DFT results

HfNbGe2O8 (P-4m2, #115) by MACE-MPA-0 (machine-learned potential) → mean atomic volume 10.7 Å3/atom